Simulation summary

formula, space group, case, functional, remark, result
Ca3VO4, Pm-3m, -, DFT (r2SCAN), -, net magnetic moment μ 0.00 μ_B/atom
cubic WO3, -, uniaxial strain ∥ [001]: -2%, rev-vdW-DF2, without LO-TO splitting, highest optical phonon frequency at Γ 663 cm-1